According to r²SCAN+rVV10, tetrakis(dimethylamido)hafnium adsorbed on a full inhibitor layer of methanethiol (bound by MeSH → CH3S* + ½ H2; 6.3 per nm²), less one molecule per cell, on clean (0001) surface of ruthenium (1.57 nm² cell) (remark: not checked against measurements; the inhibitors move aside, over an unknown barrier) has a molecular ΔE_ads (negative for binding) of -0.77 eV.

According to optB88-vdW//r²SCAN+rVV10, diethylzinc adsorbed on a full inhibitor layer of aniline (bound by aniline → C6H6N* + ½ H2; 2.6 per nm²), less one molecule per cell, on clean (110) surface of molybdenum (1.54 nm² cell) (remark: not checked against measurements) has a molecular ΔE_ads (negative for binding) of -1.62 eV.

According to rev-vdW-DF2//r²SCAN+rVV10, RuO4 adsorbed on a full inhibitor layer of acetylacetone (enol) (bound by Hacac + NH2* → C5H7O2* + NH3; 3.4 per nm²), less one molecule per cell, on a-Si3N4 with 4.3 NH2/nm² and 4.3 NH/nm² (1.16 nm² cell) (remark: not checked against measurements; one patch of a glass that a learned potential made; the slab has a lower form) has a molecular ΔE_ads (negative for binding) of -0.48 eV.

According to r²SCAN+rVV10, TiCl4 adsorbed on a full inhibitor layer of bis(dimethylamino)dimethylsilane (bound by SiMe2(NMe2)2 → SiC4H12N* + C2H6N*; 1.1 per nm²), less one molecule per cell, on bare (100) face of TiN (1.78 nm² cell) (remark: not checked against measurements; its electronic state is in doubt) has a molecular ΔE_ads (negative for binding) of -4.51 eV.